Calculated properties

formula	case	method	remark	result
a 5-layer stack of WS2 in AbA CaC AbA BcB CbC stacking	sites lettered from the bottom, anions in capitals	HSE06 on r2SCAN+rVV10 geometries	not checked against measurements	absolute Γ-point VBM position (referenced to the vacuum above) -5.564 eV; fraction of the VBM probability density in layer 1 from the bottom 3 %; fraction of the VBM probability density in layer 2 from the bottom 16 %; fraction of the VBM probability density in layer 3 from the bottom 36 %; fraction of the VBM probability density in layer 4 from the bottom 36 %; fraction of the VBM probability density in layer 5 from the bottom 10 %
a 4-layer stack of MoS2 in AbA BcB CaC BcB stacking	sites lettered from the bottom, anions in capitals	rev-vdW-DF2 with spin-orbit coupling	not checked against measurements	absolute Γ-point VBM position (referenced to the vacuum above) -5.517 eV; fraction of the VBM probability density in layer 1 from the bottom 6 %; fraction of the VBM probability density in layer 2 from the bottom 34 %; fraction of the VBM probability density in layer 3 from the bottom 48 %; fraction of the VBM probability density in layer 4 from the bottom 12 %; conduction band minimum at 0.56 of the way along Γ–K relative to the top vacuum level -4.566 eV
5-layer stack of WSe2 in AbA BcB CaC AcA CaC stacking	sites lettered from the bottom, anions in capitals	rev-vdW-DF2 with spin-orbit coupling	not checked against measurements	absolute Γ-point VBM position (referenced to the vacuum above) -5.050 eV; fraction of the VBM probability density in layer 1 from the bottom 2 %; fraction of the VBM probability density in layer 2 from the bottom 16 %; fraction of the VBM probability density in layer 3 from the bottom 39 %; fraction of the VBM probability density in layer 4 from the bottom 35 %; fraction of the VBM probability density in layer 5 from the bottom 8 %